Calculated properties

Crystal & Symmetry & System & Method & Remark & Result \\
\hline
cubic diamond (C) & - & substitutional N dopant neighboring a substitutional S dopant, charge 0, spin 1/2, about Cs symmetry, nucleus: C with 4 C at 1.53 to 1.57 Å, 2.89 Å from the atom with the most spin, mean of 2 alike & PBEsol on HSE06 geometries & this charge is never the stable one & isotropic ¹³C hyperfine coupling constant 27.1 MHz; dipolar ¹³C hyperfine coupling constant T (A∥ = a_iso + 2T) 0.27 MHz; local spin population from Voronoi analysis 0.009 electrons \\
3C-SiC & F-43m & Si-on-C antisite defect, 3C polytype, charge +1, spin 1/2, about Cs symmetry, nucleus: C with 4 Si at 1.85 to 1.91 Å, 3.15 Å from the atom with the most spin, mean of 2 alike & HSE & - & isotropic ¹³C hyperfine coupling constant 11.9 MHz; dipolar ¹³C hyperfine coupling constant T (A∥ = a_iso + 2T) 7.68 MHz; local spin population from Voronoi analysis 0.070 electrons; integrated s spin density inside the atomic PAW sphere 0.003 electrons; integrated p spin density inside the atomic PAW sphere 0.041 electrons \\
α-Al₂O₃ & R-3c & C substitutional on Al neighboring a C substitutional on O, charge 0, spin 1/2, about C1 symmetry, nucleus: C with 1 C at 1.34 Å and 2 O at 1.36 to 1.37 Å, part of the defect, 1.34 Å from the atom with the most spin & r²SCAN on HSE06 geometries & in a test radical the isotropic part was over 25% off the all-electron value & isotropic ¹³C hyperfine coupling constant -42.9 MHz; dipolar ¹³C hyperfine coupling constant T (A∥ = a_iso + 2T) -4.54 MHz \\
wurtzite AlN & P63mc & C on N's site next to Ti on Al's site, charge +1, spin 1/2, about C3v symmetry, nucleus: C with 1 Ti at 1.97 Å and 3 Al at 1.98 Å, part of the defect and with the most spin & r²SCAN on HSE06 geometries & in a test radical the isotropic part was over 25% off the all-electron value & isotropic ¹³C hyperfine coupling constant 82.9 MHz; dipolar ¹³C hyperfine coupling constant T (A∥ = a_iso + 2T) 57.2 MHz \\
h-BN & P6₃/mmc & C substitutional on B neighboring a vacant B site, at the measured lattice, charge -1, spin 1/2, about Cs symmetry, nucleus: C with 3 N at 1.27 to 1.42 Å, part of the defect, 3.0 Å from the atom with the most spin & HSE & - & isotropic ¹³C hyperfine coupling constant -0.66 MHz; dipolar ¹³C hyperfine coupling constant T (A∥ = a_iso + 2T) 0.53 MHz; local spin population from Voronoi analysis -0.001 electrons \\
low quartz (SiO₂) & - & C substitutional on O neighboring a K interstitial, charge +1, spin 1, about C1 symmetry, nucleus: C with 2 Si at 1.82 Å and 1 K at 2.75 Å, part of the defect and with the most spin & HSE & - & isotropic ¹³C hyperfine coupling constant 93.0 MHz; dipolar ¹³C hyperfine coupling constant T (A∥ = a_iso + 2T) -37.1 MHz; local spin population from Voronoi analysis 1.684 electrons; integrated s spin density inside the atomic PAW sphere 0.055 electrons; integrated p spin density inside the atomic PAW sphere 0.808 electrons \\